Calculations on the (001) surface of BaGd2PdO5 (P4/mbm) (ending in half a plane of O over Gd2O, from the bulk band edges) with r²SCAN yield an ionization energy of 6.00 eV.
With r²SCAN+U, we obtain for the (010) surface of RbFeP2O7 (P21/c) (ending in half a plane of O over O, O, O, FePO, P, Rb, O, O, O, O, Rb, P, FePO, O, O, O and 2 O, from the bulk band edges) an ionization energy of 7.91 eV.
Calculations on the (101) face of Ba2CuO6W (I4/mmm) (outermost layer a half layer of Cu, subsurface BaO2, from the bulk band edges) with HSE06 yield an ionization energy of 5.61 eV.
Calculations on the (001) surface of In4As3P (Pmm2) (ending in In over 2 As, from the bulk band edges) with HSE06 yield an ionization energy of 5.08 eV.
Calculations on the (100) face of dibarium silicide (Ba2Si) (Pnma) (outermost layer Ba, subsurface Ba, from the bulk band edges) with HSE06 yield an ionization energy of 1.84 eV.
With HSE06, we obtain for the (110) face of Ag2AlInTe4 (I-4) (outermost layer Te, subsurface AgIn, from the bulk band edges) an ionization energy of 5.56 eV.
With HSE06, we obtain for the (331) surface of Cs2GeCl6 (Fm-3m) (ending in 2 Cl over CsCl, from the bulk band edges) an ionization energy of 7.89 eV.
Calculations on the (10-1) face of ordered Ga0.75Al0.25N (Cm) (outermost layer Ga2N2, subsurface GaAlN2, from the bulk band edges) with HSE06 yield an ionization energy of 6.42 eV.